Simulation summary

KAuS2O8 (No. 2) by DFT (LDA) (remark: doubtful) → CBM effective mass 4.92 m₀
C6H6IP (No. 11), -0.8% uniaxial strain parallel to [010] by rVV10 → CBM effective mass 1.18 m₀